Computed values

CaHgTi<sub>2</sub>O<sub>6</sub> (space group #146) by Meep, on r2SCAN with the gap of HSE06 → efficiency of one zone of a flat lens at a wavelength of 633 nm 54 %
ZrNiAl<sub>2</sub> (space group #63) by r2SCAN+rVV10 → density ρ 5.45 g cm⁻³, signed distance to the hull of all other phases (positive above) 7 meV/atom, cohesive energy 5.26 eV/atom, density of states at the Fermi level 0.36 per eV per atom
magnesioferrite (magnesium ferrite), (100) face by r2SCAN+U (remark: may be polar) → surface energy 1.48 J m⁻²
CdZnGa<sub>3</sub>As<sub>3</sub>S<sub>2</sub> (space group #36) by r²SCAN → density ρ 4.97 g cm⁻³, signed distance to the hull of all other phases (positive above) 23 meV/atom, cohesive energy 3.16 eV/atom
Ge3Se2S (space group P21/m) by r2SCAN+rVV10 → net magnetization 0.00 μ_B/atom
Rb4La2BiSbF16 (space group P1), (010) surface, another cut by GGA-PBEsol → surface energy 0.30 J m⁻²
alpha-titanium monoxide (space group #12) by GGA-PBEsol → density ρ 5.08 g cm⁻³, signed distance to the hull of all other phases (positive above) 62 meV/atom, density of states at the Fermi level 0.36 per eV per atom [lab value: density 4.93 g/cm³ (α, monoclinic, theoretical density)]
LaCuO<sub>2</sub> (space group #205) by r2SCAN+U → rigidity modulus 38 GPa, Young's modulus of elasticity 100 GPa
BaTi<sub>6</sub>O<sub>13</sub> (barium hexatitanate) (space group #12) by r2SCANh → computed minimum direct band gap 4.26 eV, density ρ 4.05 g cm⁻³
CsGe<sub>2</sub>Br<sub>5</sub> (space group #1), (-111) face by r²SCAN → surface energy 0.08 J m⁻²
Rb<sub>2</sub>As<sub>3</sub> (space group #69) by r2SCAN+rVV10 → lowest zone-centre optical mode frequency 21 cm^-1, max. Gamma-point phonon frequency (incl. LO/TO splitting) 287 cm^-1
Gd<sub>9</sub>Ti<sub>6</sub>NbO<sub>28</sub> (space group #6) by r²SCAN → average volume per atom 12.5 Å³ per atom
CaO<sub>2</sub> (calcium peroxide) (space group #205) by r2SCAN+rVV10 → average volume per atom 13.1 Å³ per atom
NiV<sub>2</sub>O<sub>6</sub> (nickel metavanadate) (space group #2) by HSE (remark: without scattering by spins) → HSE06 lattice thermal conductivity in the a direction at room temperature from the phonon BTE 4.61 W/mK, BTE-calculated LTC along the b axis at room temperature using HSE06 4.34 W/mK, phonon thermal conductivity along c at room temperature from Boltzmann transport calculations with the HSE06 hybrid functional 4.56 W/mK, mean phonon thermal conductivity κ<sub>ph</sub> at room temperature for isotopically pure material (Boltzmann transport, HSE06) 4.46 W/mK, lattice contribution to the thermal conductivity at room temperature, maximum over all directions (Boltzmann transport, HSE06) 5.52 W/mK
ZnBr<sub>2</sub> (zinc dibromide) (space group #122), temperature: 300 by Boltzmann equation in PET-MAD, on a structure that the potential relaxed and DFT didn't → average lattice thermal conductivity at room temperature from the Boltzmann transport equation with a machine-learned potential 0.95 W/mK, MLIP-BTE lattice thermal conductivity κ<sub>L</sub> in the best-conducting direction at room temperature 1.20 W/mK, Boltzmann-transport lattice thermal conductivity κ<sub>l</sub> along the poorest-conducting direction at room temperature from a machine-learned force field 0.83 W/mK, anisotropy factor κ<sub>lat</sub>(max)/κ<sub>lat</sub>(min) at room temperature from the BTE with MLIP force constants 1.46, average lattice thermal conductivity without isotope scattering at room temperature from the Boltzmann transport equation with a machine-learned interatomic potential 0.96 W/mK, average phonon linewidth-to-frequency ratio at room temperature from the Boltzmann transport equation with a machine-learned interatomic potential 2.71 %
Rb<sub>4</sub>Sr<sub>3</sub>Bi(CO<sub>3</sub>)<sub>4</sub>SF<sub>3</sub> (space group #25) by rev-vdW-DF2 → density ρ 3.91 g cm⁻³, signed distance to the hull of all other phases (positive above) 26 meV/atom
ZrRu<sub>2</sub> (space group #194), (10-11) face by r²SCAN → surface energy 2.50 J m⁻²
Co<sub>2</sub>AlGe<sub>2</sub> (space group #164), (0001) face, spin polarization neglected by r²SCAN → work function 4.89 eV
BaZr<sub>2</sub>N<sub>3</sub> (space group #164) by r2SCAN, for the best-conducting or the mean polarisation (remark: above a zero of ε1 at 1.69 eV that is too damped to count) → energy of the first plasmon for the polarisation of highest conductivity or averaged over polarisations 12.45 eV
LiCdInP<sub>2</sub> (space group #115) by HSE06 with spin-orbit coupling where it matters, averaged at 300 K → ⟨m<sub>h</sub>*⟩ (HSE06) 0.40 m_0
Be<sub>2</sub>VBO<sub>6</sub> (space group #5) by r²SCAN → net magnetization 0.00 μ_B/atom
Ni3C (space group R-3c) by r²SCAN → density ρ 8.15 g cm⁻³, signed distance to the hull of all other phases (positive above) 76 meV/atom, cohesive energy 5.32 eV/atom, density of states at the Fermi level 0.67 per eV per atom [lab value: Ni3C (trigonal, R-3c): density 7.957 g/cm³]
AcMgCdAl2 (space group I-4m2) by r²SCAN → net magnetization 0.00 μ_B/atom
SnGeO<sub>4</sub> (space group #13) by HSE → computed band-gap energy 3.53 eV